Computed values

crystal; case; theory; remark; BDE(0 K) [eV]
gas-phase dissociation Mo(CO)3(PMe3) → Mo(CO)3 + PMe3; -; ωB97M-V//ωB97X-D3(BJ); not checked against measurements; 1.71
CHI3 → CHI2 + I (gas phase); -; CCSD(T)//ωB97X-D3(BJ); not checked against measurements; 1.86
gas-phase dissociation CrO2HEt → CrO2H + C2H5; -; ωB97M-V//ωB97X-D3(BJ); "not checked against measurements; unsure, as CCSD(T) disagrees; the double hybrid and the other functionals disagree"; 2.20
gas-phase dissociation InMe2(OMe) → InMe2 + OCH3; -; ωB97M-V//ωB97X-D3(BJ); not checked against measurements; 3.35
the gas-phase dissociation GaH3(PMe3) → GaH3 + PMe3; -; PBE0-D3(BJ)//ωB97X-D3(BJ); not checked against measurements; 1.11
reaction Ir(CO)2(g) → Ir(CO)(g) + CO(g); -; B2GP-PLYP-D3(BJ)//ωB97X-D3(BJ); not checked against measurements; 2.10
the gas-phase dissociation (CF3)2CO → CF3CO + CF3; parent molecule: hexafluoroacetone; B2GP-PLYP-D3(BJ)//ωB97X-D3(BJ); not checked against measurements; 3.36
the gas-phase dissociation Mo(MeCp)(CO)(NO) → Mo(CO)(NO) + MeCp; -; PBE0-D3(BJ)//ωB97X-D3(BJ); "not checked against measurements; the double hybrid and the other functionals disagree; a ground state's spin is unsure"; 4.39
the gas-phase dissociation SnCl3(dmae) → SnCl3 + dmae; dmae: 2-dimethylaminoethoxo; PBE0-D3(BJ)//ωB97X-D3(BJ); not checked against measurements; 3.43
TeBr3 → TeBr2 + Br (gas phase); -; r2SCAN-D4//ωB97X-D3(BJ); not checked against measurements; 1.47
CuClBr → CuCl + Br (gas phase); -; ωB97M-V//ωB97X-D3(BJ); "not checked against measurements; the double hybrid and the other functionals disagree"; 1.99
gas-phase dissociation AlCl(NEtMe) → Al(NEtMe) + Cl; -; ωB97M-V//ωB97X-D3(BJ); not checked against measurements; 3.19
the gas-phase dissociation GeF(OH)2 → GeF(OH) + OH; -; B2GP-PLYP-D3(BJ)//ωB97X-D3(BJ); not checked against measurements; 1.98
Sc(SiH3)Cl2 → Sc(SiH3)Cl + Cl (gas phase); -; r2SCAN-D4//ωB97X-D3(BJ); not checked against measurements; 5.36
TeOF2 → TeOF + F (gas phase); -; r2SCAN-D4//ωB97X-D3(BJ); not checked against measurements; 4.10
MoF2Cl → MoFCl + F (gas phase); -; ωB97M-V//ωB97X-D3(BJ); not checked against measurements; 5.33
the gas-phase dissociation GeCl2I → GeCl2 + I; -; ωB97M-V//ωB97X-D3(BJ); not checked against measurements; 0.65
gas-phase dissociation nHexNH2 → NH2CH2CH2CH2CH2 + C2H5; parent molecule: hexylamine; B2GP-PLYP-D3(BJ)//ωB97X-D3(BJ); not checked against measurements; 3.63
the gas-phase dissociation SnMe2Cl2 → SnMeCl2 + CH3; -; CCSD(T)//ωB97X-D3(BJ); not checked against measurements; 2.95
gas-phase atomization of VH to V + H; -; ωB97M-V//ωB97X-D3(BJ); "not checked against measurements; a ground state's spin is unsure"; 2.49
gas-phase dissociation MoCl4(NMe2) → MoCl4 + NMe2; -; r2SCAN-D4//ωB97X-D3(BJ); not checked against measurements; 1.79
gas-phase dissociation HfH(NMe2)2 → Hf(NMe2)2 + H; -; B2GP-PLYP-D3(BJ)//ωB97X-D3(BJ); not checked against measurements; 2.91
gas-phase dissociation MgH(NMe2) → Mg(NMe2) + H; -; B2GP-PLYP-D3(BJ)//ωB97X-D3(BJ); not checked against measurements; 2.85
Ir(CO)(g) dissociating to Ir(g) and CO(g); -; B2GP-PLYP-D3(BJ)//ωB97X-D3(BJ); not checked against measurements; 2.92